{"compound": "bare C54-TiSi2(001) surface relative to amorphous SiO2 (OH density 4.1 nm⁻²)", "system": "initial uptake of bis(acetylacetonato)dicarbonylruthenium with no inhibitor, precursor at 10 Pa", "method": "transition-state theory on rev-vdW-DF2//r2SCAN+rVV10 (no better than guessing on published processes)", "remark": "this method missed its lab check on sticking probabilities; first steps on ideal surfaces, not a film's selectivity; one patch of a glass that a learned potential made; the slab has a lower form; this approach missed its lab check on selectivity; uptake on SiO2 is rough; uptake on TiSi2(001) may be too high", "log10 of the uptake rate ratio, TiSi2(001) versus SiO2, 250 °C": 11.5, "log10 of the uptake rate ratio, TiSi2(001) versus SiO2, 350 °C": 10.0}